Calculated properties

Within DFT-r2SCAN, substitutional carbon (C_O) with additional hydrogen near the a-Al$_{2}$O$_{3}$/a-InGa$_{3}$Zn$_{2}$O$_{8}$ heterointerface (a-InGa$_{3}$Zn$_{2}$O$_{8}$ side of interface 1, d = 5.9 Å) (remark: one site in one model; shallow levels aren't counted; the passivant doesn't stay bonded at the defect; includes a wider rearrangement of the stack; its depth differs with its charge) is found to have a stable charge q between the valence and conduction band edges of a-InGa$_{3}$Zn$_{2}$O$_{8}$ of 7 e.